First-principles data

[LDA on r2SCAN+rVV10 geometries] free-standing (010) slab of polar orthorhombic (Pca21) Hf0.5Zr0.5O2 with 6 cation layers, polar axis c, Hf and Zr in alternate planes, 2×1 cell, bare, doped with 2 La for Hf and 1 O vacancy per 53 Å² cell, dopants in the second cation layer (remark: not checked against measurements; includes a move of the O vacancy to the surface): solution energy (taking up hexagonal La2O3 and giving off monoclinic HfO2) = -0.065 eV per La, change on doping in the vacuum-level step (face near the dopants minus far face) = -0.67 eV
[LDA on r2SCAN+rVV10 geometries] a free-standing (111) film of 6 cation layers cut from polar orthorhombic (Pca21) HfO2, polar axis c, 1×2 cell, with 2 × (OH⁻ added on the positive face and H⁺ added on the negative face), doped with 2 La for Hf and 1 O vacancy per 90 Å² cell, dopants in the outermost cation layer at the polarization's negative face (remark: not checked against measurements; includes a lasting rearrangement of the host): solution energy (taking up hexagonal La2O3 and giving off monoclinic HfO2) = -1.123 eV per La
[r2SCAN+rVV10] free-standing (001) slab of polar orthorhombic (Pca21) ZrO2 with 6 cation layers, polar axis c, 1×2 cell, with 2 × (OH⁻ added on the positive face and H⁺ added on the negative face), doped with 1 La for Zr and 1 interstitial H per 53 Å² cell, dopants in the outermost cation layer at the polarization's negative face (remark: not checked against measurements): solution energy (taking up hexagonal La2O3 and H2O and giving off monoclinic ZrO2) = -2.098 eV per La